First-principles data

HSE06 on r2SCAN geometries run on amorphous Ga2O3, Ga atom (neighbours O at 1.84, 1.89, 1.91, 1.94 and 2.12 Å; nearest metal Ga at 2.84 Å; 1.95 Å from the defect) at an O vacancy (charge +2; the missing O was bonded to 3 Ga; nearest metals Ga at 1.9 Å, Ga at 1.9 Å, Ga at 2.0 Å, Ga at 3.1 Å and Ga at 3.2 Å) (remark: such values missed their lab check; a learned potential made the glass) finished: ⁷¹Ga quadrupole coupling C_Q (eQV_zz/h) = -17.1 MHz, electric field gradient asymmetry parameter = 0.79